DFT results

Formula & System & Theory & Remark & Harmonic vibrational frequency [cm^-1] \\
\hline
(101) surface of α-cristobalite SiO$_{2}$ with 4.9 Q³ silanols/nm² & band of the torsion of OH bonded to Si (mixed with the torsion of OH bonded to B; one mode per cell) at the reacting site before the step B-O-H* + HfCl4 → B-O-HfCl3* + HCl (earlier: BCl3 binds at O-H and loses Cl as HCl, then H2O replaces the grafted group's Cl with OH, releasing HCl (twice)), supercell cross-section 1.6 nm² & r2SCAN+rVV10 & such values missed their lab check in r2SCAN+rVV10 & 559 \\